| compound | symmetry | case | theory | result |
|---|---|---|---|---|
| fluorite-type F₂Ra(110) slab | - | 4.5 Å thick | HSE | average nearest-neighbour interatomic distance 2.598 Å; film thickness (nucleus to nucleus) 2.125 Å; smallest interatomic separation 2.598 Å |
| Co₂EuP₂(101) slab | I4/mmm | 10.6 Å thick | r²SCAN | magnetic moment 1.4 μB per atom |